According to optB88-vdW//rev-vdW-DF2, the H-transfer step from adsorbed CH3N(CH2)NH2 to the Ni(111) surface, CH3N(CH2)NH2* → CH3N(CH)NH2* + H* (remark: the same calculation in rev-vdW-DF2 missed its lab check) has an activation barrier from the adsorbed reactant of 0.69 eV.
At the RPBE//rev-vdW-DF2 level, the reaction cyclo[CCH2CH2CHCHCHCH2CH]* → cyclo[CCCH2CH2CHCHCHCH2]* + H* on Al/Ir-terminated IrAl(110) shows an activation barrier from the adsorbed reactant of 0.04 eV.
At the r2SCAN+rVV10//rev-vdW-DF2 level, the reaction Ru(cymene)(chd)* → Ru(cymene)* + chd* on Ru(0001) precovered with 0.6 cymene per nm² (1.59 nm² cell, chd: 1,3-cyclohexadiene, cymene: p-cymene) (remark: the same calculation in rev-vdW-DF2 missed its lab check on clean surfaces' barriers; DFT didn't follow the whole path; the saddle is mainly another motion than the bond's breaking) shows an activation barrier from the adsorbed reactant of 3.98 eV and an energy of the transition state relative to the gas-phase reactant of 2.04 eV.
At the RPBE//rev-vdW-DF2 level, the reaction WO((CH3)3CN)* → WO* + (CH3)3CN* on W(110) (remark: an earlier saddle may be higher) shows an activation barrier from the adsorbed reactant of 1.19 eV.
According to RPBE//rev-vdW-DF2, SiH2CH3* → CH3* + SiH2* on Si-terminated NbSi2(10-12) has an activation barrier from the adsorbed reactant of 1.19 eV.
At the rev-vdW-DF2 level, the CCCCC* fragmentation step giving CCC* + C2* on a CoAl(110) slab with an Al/Co mixed termination (remark: this method missed its lab check) shows an activation barrier from the adsorbed reactant of 1.40 eV.
According to rev-vdW-DF2, the Al(C2H5)3Cl* fragmentation step giving Al(C2H5)2Cl* + C2H5* on a RhAl(110) slab with an Al/Rh mixed termination (remark: this method missed its lab check) has an activation barrier from the adsorbed reactant of 0.18 eV.
At the optB88-vdW//rev-vdW-DF2 level, the reaction Ir(CH2CHCH2)2(CH2CHCH)* → Ir(CH2CHCH2)2* + CH2CHCH* on Si-terminated IrSi(011) (axes b < a < c) (remark: the same calculation in rev-vdW-DF2 missed its lab check) shows an activation barrier from the adsorbed reactant of 0.99 eV.
At the RPBE//rev-vdW-DF2 level, the reaction Ti(N(CH3)2)2(NH)* → Ti(N(CH3)2)(NH)* + N(CH3)2* on N/Ti-terminated TiN(100) shows an activation barrier from the adsorbed reactant of 1.83 eV.
According to r2SCAN+rVV10//rev-vdW-DF2, Rh(CH3C(O)CHC(CH2)O)* → Rh* + CH3C(O)CHC(CH2)O* on Rh(211) (remark: the same calculation in rev-vdW-DF2 missed its lab check; the barrier may be far too high, as the path may not begin at the reactant's lowest pose; the slab's lower magnetic state isn't used) has an activation barrier from the adsorbed reactant of 1.02 eV.
According to RPBE//rev-vdW-DF2, SiBrCH3* → SiCH3* + Br* on the Si-terminated tetragonal MoSi2(112) surface has an activation barrier from the adsorbed reactant of 0.21 eV.
According to rev-vdW-DF2, OSiO(a) → SiO(a) + O(a) on the Si-terminated (111) face of CoSi2 (remark: this method missed its lab check) has an activation barrier from the adsorbed reactant of 1.37 eV.
At the rev-vdW-DF2 level, the reaction (Cp)* → cyclo[CCHCHCHCH]* + H* on Al-terminated γ-TiAl(110) (remark: this method missed its lab check) shows an activation barrier from the adsorbed reactant of 1.04 eV.
According to r2SCAN+rVV10//rev-vdW-DF2, the reaction CH3CH(CH3)NCHCH3* → CH3CH(CH3)NCCH3* + H* on Al-terminated θ-CuAl2(001) (remark: the same calculation in rev-vdW-DF2 missed its lab check) has an activation barrier from the adsorbed reactant of 1.16 eV and an energy of the transition state relative to the gas-phase reactant of -1.23 eV.
According to RPBE//rev-vdW-DF2, the reaction SiCl3N(C(CH3)(NCH3))(CH3)* → SiCl2N(C(CH3)(NCH3))(CH3)* + Cl* on Si-terminated NiSi2(111) (remark: a lower, chelated state may have been missed; the saddle is mainly another motion than the bond's breaking; the reactant is unbound in this method, so this means little) has an activation barrier from the adsorbed reactant of 0.46 eV.
According to optB88-vdW//rev-vdW-DF2, the O-transfer step from adsorbed MoOBr to the Mo(111) surface, MoOBr* → MoBr* + O* (remark: the same calculation in rev-vdW-DF2 missed its lab check) has an activation barrier from the adsorbed reactant of 0.75 eV.